{"formula": "B2 ScRh (110) surface", "sg": "Pm-3m", "case": "9.0 Å film", "xc": "LDA", "remark": "doubtful: it includes the strain energy of another functional's geometry", "surface energy [J/m^2]": 1.90}
{"formula": "trigonal Al2O3 (0001) surface", "sg": "P3_121", "case": "8.3 Å film", "xc": "PET-OMAD-S (machine-learned potential)", "surface energy [J/m^2]": 1.48, "expt.": "Al2O3 (phase not stated): mean surface energy 0.905 J/m² (polycrystal)"}
{"formula": "FeCo5", "sg": "P-6m2", "case": "(11-20) surface, 7.4 Å film", "xc": "MEAM (force field)", "surface energy [J/m^2]": 2.14}
{"formula": "monoclinic Ta2WMo2 (010) surface", "sg": "Cm", "case": "9.1 Å film", "xc": "GGA-PBE", "surface energy [J/m^2]": 2.79}
{"formula": "ZrHfN2", "sg": "P4/mmm", "case": "(110) surface, 11.3 Å film", "xc": "r²SCAN", "surface energy [J/m^2]": 1.62}
{"formula": "orthorhombic CoWP (010) surface", "sg": "Pnma", "case": "5.6 Å film", "xc": "r²SCAN", "remark": "doubtful: it includes the strain energy of another functional's geometry", "surface energy [J/m^2]": 2.57}
{"formula": "LaTaN2O", "sg": "Fmmm", "case": "(110) surface, 11.2 Å film", "xc": "WC", "remark": "doubtful: it includes the strain energy of another functional's geometry", "surface energy [J/m^2]": 1.41}
{"formula": "trigonal Ce2O3 (0001) surface", "sg": "P-3m1", "case": "17.8 Å film", "xc": "GGA-PBEsol", "surface energy [J/m^2]": 0.82}